Computed values

Q: What does r²SCAN+SOC give for rhombohedral UCdO₄ (space group R-3m)?
A: The hole eff. mass (directional harmonic avg.) is 1.454 m₀.

Task: estimate the r²SCAN+D3(BJ) result for monoclinic Te₂O₂SeS (space group Pm) (+2% biaxial strain parallel to (001)).
Answer: hole eff. mass (directional harmonic avg.) 0.700 m₀, median photon energy hν for optical transitions 4.083 eV, E(ε) − E(0) 4.007 meV atom⁻¹ and half-trace of the in-plane stress tensor (compression negative) 1.644 GPa

Task: estimate the r²SCAN+D3(BJ) result for monoclinic CH₇P₇Se₄ (space group Pc).
Answer: hole eff. mass (directional harmonic avg.) 1.568 m₀

Task: estimate the PBEsol+D3(BJ) result for orthorhombic C₅H₃I₂N (space group Fmm2).
Answer: hole eff. mass (directional harmonic avg.) 0.833 m₀

Task: estimate the r2SCAN meta-GGA result for tetragonal AsGaO₂S (space group P4mm).
Answer: hole eff. mass (directional harmonic avg.) 0.568 m₀

Q: What does mTASK give for Na2PtC6N6 (space group P-31m) (remark: doubtful)?
A: The hole eff. mass (directional harmonic avg.) is 4.542 m₀.

Task: estimate the r2SCAN meta-GGA result for orthorhombic ordered AlP₀.₆₂₅Sb₀.₃₇₅ (space group Amm2).
Answer: hole eff. mass (directional harmonic avg.) 0.358 m₀, Hill shear modulus 42.54 GPa, Hill-averaged Young's modulus 107.2 GPa, Poisson's ratio from the Hill-averaged bulk and shear moduli 0.260 and HV (empirical estimate) 6.424 GPa

Q: What does SG4 give for monoclinic potassium metathiosilicate (space group C2/m) (remark: doubtful)?
A: The hole eff. mass (directional harmonic avg.) is 2.087 m₀.